Simulation summary

| crystal | symmetry | theory | calculated band gap [eV] | experiment |
|---|---|---|---|---|
| SrSeO3 | Pnma, orthorhombic | r2SCAN+rVV10 | 4.59 | - |
| K3Cu3W2S7 | P21 | DFT-r2SCAN | 0.00 | - |
| Sr5Cu12GeSi6Se24 | C2 | r2SCANh | 2.00 | - |
| MgZrS3 | C2/m | DD-r2SCANH with spin-orbit coupling | 2.29 | - |
| CdAg2SiTe3Se | Cm, monoclinic | G0W0 with spin-orbit coupling | 1.14 | - |
| YCdPSe | P3m1 | DD-r2SCANH with spin-orbit coupling | 1.98 | - |
| Y3Cu5 | Pnma | DFT-r2SCAN | 0.00 | - |
| SnAl4InRh6 | Pmmm, orthorhombic | DFT-r2SCAN | 0.00 | - |
| Li7NbO6 | R3 | DFT-HSE06 | 5.36 | - |
| Zr15ScLiO31 | P1, triclinic | DFT-HSE06 | 2.17 | - |
| Mo2HgTe4 | P-6m2, hexagonal | DFT-HSE06 | 1.11 | - |
| Al2Ba3P4 | Pnma, orthorhombic | DFT-HSE06 | 2.01 | - |
| Hf3Ga2Be3O12 | Ia-3d, cubic | DFT-HSE06 | 5.13 | - |
| HfTaC2 | P4/mmm | DFT-r2SCAN | 0.00 | - |
| LaLuC3N6 | R3c, rhombohedral | DFT-HSE06 | 5.06 | - |
| CoS | F-43m | DFT-HSE06 | 2.30 | - |
| GaCuI4 | I-4, tetragonal | DFT-HSE06 | 3.19 | - |
| Sc11Bi12AcO36 | P1, triclinic | DFT-HSE06 | 3.41 | - |
| Tl2Pd | I4/mcm, tetragonal | DFT-PBEsol | 0.00 | band gap 0 eV (C16, a metal, no gap) |
| HfMgK2Te4 | P2/m, monoclinic | DFT-HSE06 | 1.04 | - |
| TaAg3Te2Se2 | F-43m, cubic | DFT-HSE06 | 2.10 | - |
| Sn3Cu3Pt2Sc5Sb2 | C2, monoclinic | DFT-r2SCAN | 0.00 | - |
| BeMgSi2P4 | I-4, tetragonal | DFT-HSE06 | 1.96 | - |
| Zn2Pd8Se | P4/mmm, tetragonal | DFT-HSE06 | 0.00 | - |